| crystal | space group | method | calculated band gap [eV] |
|---|---|---|---|
| Ca$_4$Ga$_5$As | P3m1 | r2SCAN | 0.00 |